Compound	Symmetry	System	Method	Remark	Result	observed
LiInSe2	I41/amd	-	r²SCAN	doubtful	direction-averaged hole mass mh (harmonic mean) 0.609 m_0	-
CoPd₃	P4/mmm, #123	-	GGA-PBEsol	-	net magnetization 0.72 μB per atom	CoPd3 (phase not stated): saturation moment per atom = 0.85 μB (extrapolated to 0 K and infinite field, magnetic induction)
GaB₂N₂As	P3m1, #156	-	BEEF-vdW	-	cell volume per atom 12.6 Å3/atom	-
Sc₂HfIn₃	P4/mmm, #123	-	PET-OMAD-S (machine-learned potential)	-	wavenumber of the lowest-lying optical phonon at the Brillouin zone centre (negative if imaginary) 61.90 cm^-1	-
MoSTe	R3m, #160	-1% isotropic strain within the (0001) plane	rev-vdW-DF2	-	strain energy per atom 2.811 meV/atom; direction-averaged in-plane stress σip (positive for tension) -2.076 GPa	-
MnZnO₂	P-4m2, #115	-	PBEsol+SOC	-	DOS near EF (about ±0.4 eV) 0.187 states/eV per atom; maximum site-projected spin moment 4.330 μ_B; largest absolute orbital contribution to an atom's magnetic moment 0.002 μ_B	-
γ′-Ni₃Al	Pm-3m, #221	uniaxial [001] strain of +2%	r²SCAN	-	cell volume per atom 11.0 Å3/atom	-
Cu2CdSiSTe2Se	Cm	-	GGA-PBEsol	-	ΔHf -0.26 eV atom⁻¹	-